DFT results

| compound | space group | system | method | e²Qq/h of ¹¹⁵In [MHz] | electric field gradient asymmetry parameter | spin-up minus spin-down electron count in the atom's Voronoi cell [electrons] | s-orbital spin population in the atom's PAW sphere [electrons] | net p-electron spin within the atom's projector augmented-wave sphere [electrons] | atomic d spin population ρd (PAW sphere) [electrons] |
|---|---|---|---|---|---|---|---|---|---|
| bixbyite indium oxide | Ia3̄ | nitrogen at the oxygen position neighboring nitrogen at the oxygen position, charge +2, spin 1, about C2 symmetry, nucleus: In with 5 O at 2.13 to 2.17 Å and 1 N at 2.43 Å, 2.43 Å from the atom with the most spin, mean of 2 alike | HSE06 | 165 | 0.46 | 0.031 | 0.009 | 0.013 | 0.008 |